Within r²SCAN, a Zn atom (bonded to 4 O; 4.00 Å from the defect) at an O vacancy holding two H (charge +2; as one H on metal and a hydroxyl; the missing O was bonded to 1 In and 3 Zn; nearest metals Zn at 1.9 Å, Zn at 2.2 Å, In at 2.3 Å, Zn at 2.8 Å and Zn at 3.1 Å) in amorphous ternary oxide containing indium and zinc in a mole ratio of 1 to 5 (remark: not checked against measurements; a learned potential made the glass; without the cell's charged background, about 0.2 eV higher per unit of positive charge; with the core hole its sign may differ) is found to have an initial-state ΔBE(Zn 1s) vs. the Zn mean in the defect-free film of -0.04 eV and a Zn 1s binding energy shift in the initial-state approximation, relative to the same atom without the defect of 0.05 eV.
Within r²SCAN, a Zn atom (bonded to 4 O; 2.01 Å from the defect) at an O vacancy (charge +2; the missing O was bonded to 2 Ga and 1 Zn; nearest metals Ga at 1.8 Å, Zn at 2.0 Å, Ga at 2.1 Å, Ga at 3.3 Å and Ga at 3.7 Å) in amorphous InGaZnO4 of low density (5.53 g/cm³) (remark: not checked against measurements; a learned potential made the glass; without the cell's charged background, about 0.2 eV higher per unit of positive charge; with the core hole its sign may differ) is found to have an initial-state ΔBE(Zn 1s) vs. the Zn mean in the defect-free film of -0.06 eV and a Zn 1s binding energy shift in the initial-state approximation, relative to the same atom without the defect of 0.10 eV.
Within r²SCAN, a Zn atom (bonded to 4 O; 3.98 Å from the defect) at an O vacancy (charge 0; the missing O was bonded to 4 In; nearest metals In at 1.7 Å, In at 1.9 Å, In at 2.4 Å, In at 2.7 Å and In at 3.6 Å) in In-Ga-Zn oxide (amorphous, 2:1:1 metal atomic ratio) (remark: not checked against measurements; a learned potential made the glass; with the core hole its sign may differ) is found to have an initial-state ΔBE(Zn 1s) vs. the Zn mean in the defect-free film of -0.45 eV and a Zn 1s binding energy shift in the initial-state approximation, relative to the same atom without the defect of 0.04 eV.
Within r²SCAN, a Zn atom (with a share of the trapped electrons; neighbours O at 1.94 and 2.10 Å; nearest metal Zn at 2.40 Å; 4.4 Å from the defect) at an O vacancy holding one H (charge -1; as H on metal; the missing O was bonded to 2 In and 2 Zn; nearest metals Zn at 1.8 Å, In at 2.0 Å, In at 2.3 Å, Zn at 2.4 Å and Zn at 3.3 Å) in amorphous ternary oxide containing indium and zinc in a mole ratio of 1 to 3 (remark: not checked against measurements; a learned potential made the glass; it may ionize in a larger cell; metals trap two of the electrons, and in HSE06 such forms are almost never as stable as charge +1; without the cell's charged background, about 0.2 eV higher per unit of positive charge; with the core hole its sign may differ) is found to have an initial-state ΔBE(Zn 1s) vs. the Zn mean in the defect-free film of 0.96 eV and a Zn 1s binding energy shift in the initial-state approximation, relative to the same atom without the defect of 0.53 eV.
A Zn atom (neighbours O at 1.97, 2.04, 2.08 and 2.16 Å; nearest metal Ga at 3.15 Å; 3.43 Å from the defect) at interstitial H (charge +1; as a hydroxyl; nearest metals Ga at 2.4 Å, In at 2.7 Å, In at 2.7 Å, Ga at 3.0 Å and Zn at 3.3 Å) in In-Ga-Zn oxide (amorphous, 1:3:2 metal atomic ratio) was studied in r²SCAN (remark: not checked against measurements; a learned potential made the glass; without the cell's charged background, about 0.2 eV higher per unit of positive charge; with the core hole its sign may differ), where its initial-state ΔBE(Zn 1s) vs. the Zn mean in the defect-free film equals 0.49 eV and its Zn 1s binding energy shift in the initial-state approximation, relative to the same atom without the defect equals 0.47 eV.
A Zn atom (bonded to 4 O; 3.97 Å from the defect) at an O vacancy holding one H (charge -1; as H on metal; the missing O was bonded to 1 In and 3 Zn; nearest metals Zn at 1.6 Å, Zn at 1.8 Å, In at 2.0 Å, Zn at 2.1 Å and Zn at 3.5 Å) in amorphous In-Ga-Zn oxide (In:Ga:Zn = 1:1:4) was studied in r²SCAN (remark: not checked against measurements; a learned potential made the glass; it may ionize in a larger cell; metals trap two of the electrons, and in HSE06 such forms are almost never as stable as charge +1; without the cell's charged background, about 0.2 eV higher per unit of positive charge; with the core hole its sign may differ), where its initial-state ΔBE(Zn 1s) vs. the Zn mean in the defect-free film equals 0.30 eV and its Zn 1s binding energy shift in the initial-state approximation, relative to the same atom without the defect equals -0.16 eV.
Within r²SCAN, a Zn atom (bonded to 4 O; 2.35 Å from the defect) at an O vacancy holding two H (charge +2; as one H on metal and a hydroxyl; the missing O was bonded to 2 Ga and 1 Zn; nearest metals Ga at 1.4 Å, Zn at 1.9 Å, Ga at 2.3 Å, Zn at 3.6 Å and Zn at 3.6 Å) in amorphous ternary oxide containing gallium and zinc in a mole ratio of 1 to 5 (remark: not checked against measurements; a learned potential made the glass; includes a lasting rearrangement of the glass; without the cell's charged background, about 0.2 eV higher per unit of positive charge; with the core hole its sign may differ) is found to have an initial-state ΔBE(Zn 1s) vs. the Zn mean in the defect-free film of -0.05 eV and a Zn 1s binding energy shift in the initial-state approximation, relative to the same atom without the defect of -0.23 eV.
A Zn atom (bonded to 4 O; 3.17 Å from the defect) at an O vacancy holding one H (charge -1; as H on metal; the missing O was bonded to 2 In and 2 Zn; nearest metals Zn at 1.6 Å, In at 1.9 Å, Zn at 2.3 Å, In at 2.8 Å and Zn at 3.5 Å) in In-Ga-Zn oxide (amorphous, 1:1:2 metal atomic ratio) was studied in r²SCAN (remark: not checked against measurements; a learned potential made the glass; metals trap two of the electrons, and in HSE06 such forms are almost never as stable as charge +1; without the cell's charged background, about 0.2 eV higher per unit of positive charge; with the core hole its sign may differ), where its initial-state ΔBE(Zn 1s) vs. the Zn mean in the defect-free film equals 0.34 eV and its Zn 1s binding energy shift in the initial-state approximation, relative to the same atom without the defect equals 0.06 eV.
A Zn atom (bonded to 4 O; 3.52 Å from the defect) at interstitial H (charge -1; as H on metal; nearest metals Ga at 1.7 Å, In at 1.9 Å, In at 3.0 Å, Ga at 3.0 Å and In at 3.2 Å) in In-Ga-Zn oxide (amorphous, 2:1:2 metal atomic ratio) was studied in r²SCAN (remark: not checked against measurements; a learned potential made the glass; usually not the lowest form at this charge; without the cell's charged background, about 0.2 eV higher per unit of positive charge; with the core hole its sign may differ), where its initial-state ΔBE(Zn 1s) vs. the Zn mean in the defect-free film equals 0.21 eV and its Zn 1s binding energy shift in the initial-state approximation, relative to the same atom without the defect equals 0.10 eV.
Within r²SCAN, a Zn atom (bonded to 3 O; to 4 O without the defect; 2.28 Å from the defect) at an O vacancy holding one H (charge -1; as H on metal; the missing O was bonded to 1 In and 3 Zn; nearest metals In at 1.9 Å, Zn at 1.9 Å, Zn at 2.3 Å, Zn at 2.4 Å and Zn at 3.6 Å) in amorphous ternary oxide containing indium and zinc in a mole ratio of 1 to 2 (remark: not checked against measurements; a learned potential made the glass; it may ionize in a larger cell; metals trap two of the electrons, and in HSE06 such forms are almost never as stable as charge +1; without the cell's charged background, about 0.2 eV higher per unit of positive charge; with the core hole its sign may differ) is found to have an initial-state ΔBE(Zn 1s) vs. the Zn mean in the defect-free film of 0.08 eV and a Zn 1s binding energy shift in the initial-state approximation, relative to the same atom without the defect of 0.17 eV.
A Zn atom (bonded to 3 O and 1 H; to 4 O without the defect; 1.92 Å from the defect) at an O vacancy holding two H (charge +2; as one H on metal and a hydroxyl; the missing O was bonded to 1 In, 1 Ga and 2 Zn; nearest metals Zn at 1.7 Å, Ga at 2.0 Å, Zn at 2.1 Å, In at 3.0 Å and Ga at 3.4 Å) in amorphous In-Ga-Zn oxide (In:Ga:Zn = 3:1:2) was studied in r²SCAN (remark: not checked against measurements; a learned potential made the glass; includes a lasting rearrangement of the glass; without the cell's charged background, about 0.2 eV higher per unit of positive charge; with the core hole its sign may differ), where its initial-state ΔBE(Zn 1s) vs. the Zn mean in the defect-free film equals 0.59 eV and its Zn 1s binding energy shift in the initial-state approximation, relative to the same atom without the defect equals 0.33 eV.
A Zn atom (bonded to 4 O; 3.89 Å from the defect) at interstitial H (charge -1; as a hydroxyl; nearest metals In at 2.6 Å, In at 2.7 Å, In at 2.7 Å, Zn at 2.9 Å and Zn at 3.1 Å) in amorphous ternary oxide containing indium and zinc in a mole ratio of 1 to 1 was studied in r²SCAN (remark: not checked against measurements; a learned potential made the glass; metals trap two of the electrons, and in HSE06 such forms are almost never as stable as charge +1; includes a lasting rearrangement of the glass; without the cell's charged background, about 0.2 eV higher per unit of positive charge; with the core hole its sign may differ), where its initial-state ΔBE(Zn 1s) vs. the Zn mean in the defect-free film equals 0.03 eV and its Zn 1s binding energy shift in the initial-state approximation, relative to the same atom without the defect equals 0.21 eV.